Simulation summary

| crystal | symmetry | functional | result | measured |
|---|---|---|---|---|
| monoclinic VTcBr$_{2}$Cl$_{4}$ | C2 | r²SCAN+U+rVV10 | density ρ 3.83 g cm⁻³ | - |
| BaSnS2 | P21/c | r²SCAN+rVV10 | density ρ 4.62 g cm⁻³; energy relative to competing phases -15 meV/atom; cohesive energy of the solid 4.49 eV per atom | density 4.6298 g/cm³ (monoclinic, from X-ray cell) |